{"compound": "amorphous Ta2O5–ZrO2–HfO2–SiO2 (19 mol% Ta2O5, 36.9 mol% ZrO2, 29.8 mol% HfO2, 14.3 mol% SiO2)", "method": "r²SCAN+rVV10", "remark": "a learned potential made the glass", "average Born dynamical charge of hafnium [e]": 5.01, "average Born dynamical charge of oxygen [e]": -2.37, "average Born dynamical charge of silicon [e]": 3.77, "average Born dynamical charge of tantalum [e]": 5.63, "average Born dynamical charge of zirconium [e]": 5.13}
{"compound": "amorphous Ge36Te39S25 (at.%)", "method": "r²SCAN+rVV10", "remark": "a learned potential made the glass", "average Born dynamical charge of germanium [e]": 2.27, "average Born dynamical charge of sulfur [e]": -2.00, "average Born dynamical charge of tellurium [e]": -0.84}
{"compound": "amorphous Si59B32Al9 oxynitride with 6% N", "method": "r²SCAN+rVV10", "remark": "a learned potential made the glass", "average Born dynamical charge of aluminum [e]": 2.61, "average Born dynamical charge of boron [e]": 2.17, "average Born dynamical charge of nitrogen [e]": -1.86, "average Born dynamical charge of oxygen [e]": -1.61, "average Born dynamical charge of silicon [e]": 3.21}
{"compound": "amorphous La47Al28Hf25 oxynitride with 44% N", "method": "r²SCAN+rVV10", "remark": "a learned potential made the glass", "average Born dynamical charge of aluminum [e]": 2.59, "average Born dynamical charge of hafnium [e]": 4.28, "average Born dynamical charge of lanthanum [e]": 4.09, "average Born dynamical charge of nitrogen [e]": -3.04, "average Born dynamical charge of oxygen [e]": -2.58}